Calculated properties

A pair made of niobium incorporated on the hafnium sublattice and indium incorporated on the hafnium sublattice (Nb_Hf–In_Hf) in monoclinic hafnium(IV) oxide (charge +1, spin 1/2, about C1 symmetry, nucleus: Hf with 7 O at 2.04 to 2.23 Å, 2.23 Å from the atom with the most spin) was studied in PBEsol on HSE06 geometries, where its net spin on the atom (in its Voronoi cell) equals -0.009 electrons. Within DD-PBE0 on HSE06 geometries, a pair made of a substitutional sulfur atom and a substitutional indium atom (S_Si–In_Si) in c-elemental silicon (charge 0, spin 1/2, about C3v symmetry, nucleus: Si with 4 Si at 2.36 Å, 4.49 Å from the atom with the most spin, mean of 3 alike) (remark: probably depends on the cell's size) is found to have a net spin on the atom (in its Voronoi cell) of 0.001 electrons.